r2SCAN + T-matrix and Boltzmann transport predicts that Sb on C's site in 4H-SiC in P63mc (4H polytype, hexagonal (h) C site, charge +1, no free-carrier scattering, 1e20 defects/cm³) (remark: this method missed its lab check on dopants that give free carriers; the defect's scattering is probably a little low) has a mean defect-induced phonon scattering rate at 2 THz of 1.9 ns⁻¹, a mean defect-induced phonon scattering rate at 3 THz of 24 ns⁻¹, a mean defect-induced phonon scattering rate at 4 THz of 580 ns⁻¹, a mean defect-induced phonon scattering rate at 6 THz of 83 ns⁻¹, a mean defect-induced phonon scattering rate at 8 THz of 110 ns⁻¹ and a mean defect-induced phonon scattering rate at 12 THz of 110 ns⁻¹.
HSE06-D3(BJ)//r2SCAN+rVV10 with a ωB97M-V cluster correction predicts that the etch step (*N)2(*NH)SiF + HCl(g) → (*N)(*NH)SiClF + *NH (HCl breaking the Si-N back bond (to *N)) on (0001)-oriented β-Si₃N₄ covered by OH and NH species at respective areal densities of 6.0 and 6.0 per nm² (1.50 nm² supercell) (remark: not checked against measurements; the surface is metastable, as it has a lower form) has an energy change on adsorption of the intact reactant (negative if bound) of -0.27 eV and an energy of reaction (infinitely separated reactants to product) of 1.20 eV.
HSE06 on r2SCAN geometries gives an O atom (bonded to 3 In and 1 Zn; 3.63 Å from the defect) at interstitial H (charge +1; as a hydroxyl; nearest metals Zn at 2.5 Å, In at 2.6 Å, In at 2.6 Å, In at 2.7 Å and Ga at 2.9 Å) in a-InGaZnO₄ at a low density of 5.53 g/cm³ (remark: such values missed their lab check; a learned potential made the glass) a ¹⁷O quadrupolar coupling constant C_Q of -3.07 MHz.
PBE0-D4//rev-vdW-DF2 predicts that the sublimation 2 Sm(C2H12B2N)3(s) → Sm2B12C12H72N6(g) (C2H12B2N has SMILES [BH3-][N+]([BH3-])(C)C) (chain structure, space group P21/c, 4 formula units per primitive cell) (remark: the same calculation in rev-vdW-DF2 missed its lab check on differences between like compounds) has a sublimation energy excluding zero-point and thermal contributions of 171.1 kJ/mol and a heat of sublimation at 298 K (approximated as static energy − 2RT) of 166.2 kJ/mol.
rev-vdW-DF2//r2SCAN+rVV10 gives an inhibitor layer of butanethiol (bound by BuSH + OH* → C4H9S* + H2O) on OH/H-terminated Si(100)-(2×1) (one of each per dimer, all OH on the same side of the dimer row) (1.18 nm² surface unit cell) (remark: r2SCAN+rVV10 missed its lab check on layers' densities and losses; this layer may not form) a saturation density of molecules, until sites are exhausted or further molecules bind over 0.5 eV more weakly than the first of 3.4 molecules per nm².
transition-state theory on rev-vdW-DF2//r2SCAN+rVV10 gives the reaction O-H* + HfCl4 → O-HfCl3* + HCl (first ligand exchange) on amorphous HfO2 with 6.7 OH per nm² (1.19 nm² cell) (remark: r2SCAN+rVV10 missed its lab check on barriers; one patch of a glass that a learned potential made; the products lie above the transition state) a log10 of the rate coefficient in s⁻¹ for crossing the barrier out of the adsorbed state at 100 °C of -0.8, a log10 of the rate coefficient in s⁻¹ for crossing the barrier out of the adsorbed state at 200 °C of 1.9, a log10 of the rate coefficient in s⁻¹ for crossing the barrier out of the adsorbed state at 300 °C of 3.7 and a log10 of the rate coefficient in s⁻¹ for crossing the barrier out of the adsorbed state at 400 °C of 5.0.
DD-RSH-CAM predicts that Sn on La's site in hexagonal La2O3 in P-3m1 (remark: this method missed its lab check) has a maximum stable charge state of 1 e and a lowest stable defect charge state of -1 e.
HSE06-D3//r2SCAN+rVV10 predicts that hexafluorobutadiene adsorbed on hydroxylated bixbyite Y2O3(111), with 3.1 bridging OH per nm² (molecularly adsorbed at 0.52 per nm²) (remark: not checked against measurements; at best metastable, as a reacted form is lower in r2SCAN+rVV10) has an Ead (negative values indicate attraction to the surface) of -2.07 eV.
r2SCAN-D4//PBE0-D3(BJ) gives the gas-phase reaction Zn(OMe)2 → ZnH(OMe) + HCHO (remark: not checked against measurements) a 298 K reaction enthalpy of 104.6 kJ/mol.
LAK on r2SCAN geometries gives an O atom (bonded to 1 In and 2 Ga; 2.71 Å from the defect) at interstitial H (charge -1; as H on metal; nearest metals Zn at 1.8 Å, In at 1.8 Å, Ga at 2.5 Å, Ga at 3.1 Å and In at 3.2 Å) in a-InGaZnO (In:Ga:Zn = 2:2:1) (remark: such values missed their lab check; a learned potential made the glass; usually not the lowest form at this charge) a ¹⁷O quadrupolar coupling constant C_Q of 5.17 MHz.
r2SCAN+rVV10 with HSE06 band edges predicts that the point defect Cu_{In} in indium(III) antimonide (best-case growth conditions for incorporation, μ_Cu = 0 eV and μ_In = -0.41 eV with the elemental standard states as zero) (remark: an unsure finite-size correction; not checked against measurements) has a formation energy E_f of the defect with charge -1 for a Fermi level at the top of the valence band of 1.52 eV, a formation energy E_f of the defect with charge -2 for a Fermi level at the top of the valence band of 1.77 eV and an E_form (EF at midgap) of 1.34 eV.
r2SCAN+rVV10//rev-vdW-DF2 gives the reaction Ru(MeCp)* → Ru(cyclo[C(CH2)CHCHCHCH])* + H* on Ru(0001) (remark: this method puts whole depositions too far uphill) a reaction energy for separately adsorbed reactants and products of -0.21 eV.
r2SCAN with semicore states predicts that an O atom (bonded to 1 In and 2 Ga at 1.82 to 2.15 Å) in a-InGaZnO (In:Ga:Zn = 1:1:2) (no defects, quench #6) (remark: such values missed their lab check; a learned potential made the glass) has a ¹⁷O quadrupolar coupling constant C_Q of 4.07 MHz.
r2SCAN+rVV10 gives a vacuum-separated ZrO₂ (111) slab containing 5 cation layers and constructed from the monoclinic structure (space group P21/c) (1 × (2 N replacing 3 O) per surface in a 49 Å² cell) (remark: not checked against measurements) an average Bader charge on the cations of cation plane 1, counting inwards from the surface (mean of the two sides) of 2.55 e, an average Bader charge on the cations of cation plane 2, counting inwards from the surface (mean of the two sides) of 2.63 e and an average Bader charge on the cations of cation plane 3, counting inwards from the surface (mean of the two sides) of 2.67 e.
rev-vdW-DF2//r2SCAN+rVV10 gives H2 adsorbed on a full inhibitor layer of (dimethylamino)trimethylsilane (bound by SiMe3(NMe2) + H* → SiC3H9* + C2H7N; 3.4 per nm²) on amorphous TiO2 with 4.1 OH per nm² (1.46 nm² cell) (remark: r2SCAN+rVV10 missed its lab check on layers' densities and losses; one patch of a glass that a learned potential made) an E_ads of the molecule (negative = bound) of -0.09 eV.
RPBE predicts that diffusion of Cu-site Cr via Cu vacancies in copper (path: the lowest for long-range travel) (remark: a rival form or path lies close; the same calculation in PBEsol missed its lab check) has a migration volume ΔVm = ∂Em/∂P of 1.8 Å3, a minimum ∂Em/∂ε_biax over orientations, (111) plane, tensile strain positive of -21 meV/%, a maximum ∂Em/∂ε_biax over orientations, (111) plane, tensile strain positive of -16 meV/%, a min. dE_m/dε over orientations (uniaxial stress ∥ [100], tensile ε > 0) of -55 meV/% and a largest (most positive) strain coefficient of the migration energy among orientations, under uniaxial tension along [100] of 30 meV/%.
rev-vdW-DF2 predicts that the reaction PF* → F* + P* on Co/Si-terminated CoSi(100) (remark: this method missed its lab check) has a reaction barrier measured from the adsorbed reactant of 0.22 eV.
GGA-PBEsol predicts that S_Sc substitution at the Σ5 (210)[001] STGB in Cu3Au-type Al₃Sc (0.89 solutes per nm² of boundary) (remark: not checked against measurements) has an energy of segregation from the same kind of site in bulk Al₃Sc to the most stable site (negative if bound) of -1.28 eV.
LAK with a full core hole on r2SCAN geometries gives an O atom (neighbours Zn at 1.88 Å (which has 4 O), Zn at 1.99 Å (4 O), Zn at 2.03 Å (4 O), Zn at 2.09 Å (4 O); 3.8 Å from the defect) at an O vacancy (charge 0; the missing O was bonded to 2 Ga and 2 Zn; nearest metals Ga at 1.4 Å, Ga at 1.6 Å, Zn at 2.1 Å, Zn at 2.5 Å and Zn at 3.3 Å) in a-InGaZnO (In:Ga:Zn = 1:3:6) (1 eV line broadening, absolute energy scale set by the measured peak of ZnO) (remark: not checked against measurements; a learned potential made the glass) a peak absorption cross section at the oxygen K edge (1st peak out of 2) of 0.93 Mb and an O K-edge absorption cross section at the 2nd of 2 peaks of 0.46 Mb.
B2GP-PLYP-D3(BJ)//ωB97X-D3(BJ) predicts that dissociative electron attachment to gas-phase InCl₃(AsH₃) yielding Cl⁻ and InCl₂(AsH₃) (remark: not checked against measurements) has a thermochemical onset at 0 K of 0.36 eV.
PBEsol on rescaled r2SCAN geometries gives Cl trapped at a vacancy of N in zirconium mononitride in Fm3̄m (Cl coordination: 6 Zr + 12 N) (remark: not checked against measurements; the small cell strains the interstitial, raising its energy) a binding energy of interstitial chlorine to the vacancy excluding ZPE (positive for attraction) of 5.82 eV and an energy released when the vacancy captures an interstitial Cl atom (positive if exothermic, with r²SCAN zero-point correction) of 5.82 eV.
r2SCAN+rVV10 on rescaled r2SCAN geometries predicts that N trapped at a vacancy in Mo in Im-3m (vacancies in equilibrium, under 1 bar of N2, if no compound forms) (remark: not checked against measurements) has a base-10 logarithm of the solid solubility of nitrogen at 100 °C in atoms per matrix atom of -25.9, a base-10 logarithm of the solid solubility of nitrogen at 400 °C in atoms per matrix atom of -16.0 and a base-10 logarithm of the solid solubility of nitrogen at 800 °C in atoms per matrix atom of -11.3.
a mean-field microkinetic model on RPBE//rev-vdW-DF2 (worse than guessing on published processes) predicts that the three-step Ti(CH₃)Cl₃/Al(N(CH₃)₂)3/H₂ thermal ALD process for Al₃Ti on Al-terminated Al₃Ti(110) (doses: 10 Pa for 2 s then 100 Pa for 10 s then 100 Pa for 10 s, with 5 s purges) (remark: this model missed its lab check; the model has no sink for the precursor's carbon, so any that stays limits growth; saturation is unsure, as dense layers rebuild the surface; no growth of Al3Ti; that may be false, as this functional puts deposition too far uphill; not yet steady) has a net Al GPC at 300 °C of 0.0066 atoms/nm² and a net Ti GPC at 300 °C of 0.00 atoms/nm².
r²SCAN gives the point defect Nb_{Ge} in argutite (germanium oxide) (in the q = +1 charge state) (remark: such values missed their lab check) an O 1s ΔBE (initial state, defective minus perfect crystal, 6-atom average at 2.0 Å from the defect center) of 0.59 eV, a Ge 2p ΔBE (initial state, defective minus perfect crystal, 2-atom average at 2.9 Å from the defect center) of 0.42 eV, an O 1s ΔBE (initial state, defective minus perfect crystal, 4-atom average at 3.3 Å from the defect center) of 0.33 eV and an O 1s ΔBE (initial state, defective minus perfect crystal, 3-atom average at 3.4 Å from the defect center) of 0.30 eV.
r2SCAN+rVV10 gives the reaction H* → H(g) (desorption of a radical) at a surface Ga atom at the trench's edge on otherwise bare β2(2×4)-reconstructed GaAs(001) surface (next to an unterminated As atom, 2.55 nm² supercell) (remark: not checked against measurements) an E_des of 1.84 eV.
CCSD(T)//ωB97X-D3(BJ) gives the gas-phase ion-pair formation e⁻ + CaBr2 → CaBr⁺ + Br⁻ + e⁻ (remark: not checked against measurements) a thermochemical onset at 0 K of 7.15 eV.
ωB97M-V//ωB97X-D3(BJ) gives the gas-phase dissociation TeCl(OMe)⁻ → TeCl⁻ + OCH3 (remark: not checked against measurements) an E_diss at 0 K of 1.79 eV.
ωB97X-D3(BJ) gives gaseous Te(tBu)F (name: (tert-butyl)fluorotellurium) a Te partial atomic charge (Hirshfeld) of 0.22 e, a Hirshfeld partial charge of the t-Bu group of 0.02 e and a F partial atomic charge (Hirshfeld) of -0.24 e.
harmonic transition-state theory on optB88-vdW//rev-vdW-DF2 predicts that the reaction MoH2* → MoH* + H* on Si-terminated Mo3Si(110) (remark: the same calculation in rev-vdW-DF2 missed its lab check on barriers) has a log10 of the forward rate coefficient in s⁻¹ at 200 °C of 10.3, a log10 of the forward rate coefficient in s⁻¹ at 300 °C of 10.8 and a log10 of the forward rate coefficient in s⁻¹ at 400 °C of 11.2.
TASK gives Si on C's site near the interface of SiO2 on the polar faces of 4H-SiC (6.4 Å into the 4H-SiC from interface 1, the Si face, (0001), of 4H-SiC against SiO2, at a site bonded to 4 Si) (remark: one site in one model; one charge is only metastable; the same calculation in HSE06 missed its lab check) a thermodynamic transition level ε(+2/+1) relative to the 4H-SiC valence band maximum of -0.40 eV.
LDA gives a parallel bilayer of InSe sliding from AbbA BccB to AbbA CaaC stacking (at +4% biaxial strain, sites lettered from the bottom, anions in capitals) (remark: the same calculation in r2SCAN+rVV10 missed its lab check) a width of a shear domain wall in the Frenkel–Kontorova model of 2.77 nm.
CCSD(T)//ωB97X-D3(BJ) gives HfHF₂ → HfHF + F (gas phase) (remark: not checked against measurements) a bond dissociation energy (BDE) at 0 K of 6.96 eV.